rhombohedral TiSn₃S₇Se (R3m, #160)
functional: DFT (PBEsol)
computed VBM–CBM gap: 0.31 eV